First-principles data

## I-transfer step from adsorbed MoI3 to the Mo(321) surface, MoI3* → MoI2* + I*
optB88-vdW//rev-vdW-DF2 results
remark: this method puts whole depositions too far uphill; a bond is so stretched that an adsorbate may be little more than its pieces
reaction energy for separately adsorbed reactants and products: -0.14 eV

## W(110) (clean surface), reaction C4H10N* → C4H9* + HN* at a full inhibitor layer of butylamine (bound by BuNH2 → C4H10N* + ½ H2; 6.1 per nm²), 1.48 nm² periodic slab model
RPBE//r2SCAN+rVV10 results
remark: r2SCAN+rVV10 missed its lab check on layers' densities and losses; the products may lie far above their lowest places
energy change of reaction, with the products still adsorbed: -0.02 eV

## stepped silicon (001)-(2×1) surface, rebonded SB edge structure, all other surface sites capped by Cl, reaction H* + H* → H2(g) (recombinative desorption) at two neighbouring rebonded atoms at a step's foot (Si-H and Si-H), 4.73 nm² simulation cell
RPBE//r2SCAN+rVV10 results
remark: not checked against measurements
reaction energy to the separated products: 2.12 eV
pre-desorption reaction energy (to adsorbed products): 2.13 eV
desorption energy of the gas-phase product: -0.01 eV

## reaction cyclo[CCHCHCHCH]* → CHCHCHCHC* on Si-terminated C54-TiSi2(111)
optB88-vdW//rev-vdW-DF2 results
remark: not checked against measurements; the surface itself rearranges
reaction energy for separately adsorbed reactants and products: -0.12 eV

## elementary step AlH(CH3)2F* → AlH(CH3)F* + CH3* on Al-terminated γ-phase TiAl(110)
rev-vdW-DF2 results
remark: this method puts whole depositions too far uphill
reaction energy for separately adsorbed reactants and products: -0.02 eV

## SiHCl(ads) → SiH(ads) + Cl(ads) on Si-terminated CoSi2(111)
r2SCAN+rVV10//rev-vdW-DF2 results
remark: not checked against measurements
reaction energy for separately adsorbed reactants and products: -0.20 eV

## CCHCHCC(a) → CHCHC(a) + C2(a) on the ruthenium (10-15) surface
RPBE//rev-vdW-DF2 results
remark: not checked against measurements
reaction energy for separately adsorbed reactants and products: -0.25 eV

## reaction Rh(EtCp)(chd)* → Rh(cyclo[CH2CHCHCHCHCH])(EtCp)* + H* on Rh(211), chd: 1,3-cyclohexadiene
r2SCAN+rVV10//rev-vdW-DF2 results
remark: this method puts whole depositions too far uphill; a bond is so stretched that an adsorbate may be little more than its pieces; the slab's lower magnetic state isn't used
reaction energy for separately adsorbed reactants and products: -1.86 eV